First-principles data

At the HISS level, ordered Hf1.75Zr0.25Al (space group No. 8) shows a calculated bandgap of 0.00 eV.
At the r2SCAN+D3(BJ) level, GeTe2 (space group P21/c) (at 6 GPa) shows a lowest optical phonon frequency at Γ (imaginary shown as negative) of 31.66 cm^-1.